DFT results

crystal & space group & case & method & result \\
\hline
Y$_3$PdIn$_2$Al$_3$ & No. 157 & neutral H interstitial defect, 27-atom cell & r²SCAN & N(E) within ~0.4 eV of E$_F$ 0.312 states/eV per atom \\
RbNdS$_2$ & No. 166 & - & r²SCAN & theoretical band gap E$_g$ 1.34 eV \\
BaMnP$_2$Se$_8$ & No. 147 & Sb incorporated on the P sublattice, 1 in 6 & HSE & net spin magnetisation per cell 9 Bohr magnetons; largest local magnetic moment (spin contribution) 3.817 Bohr magnetons \\
Mg$_3$Au$_2$In & No. 123 & (110) face, 9.4 Å film & r²SCAN & theoretical band gap E$_g$ 0.00 eV \\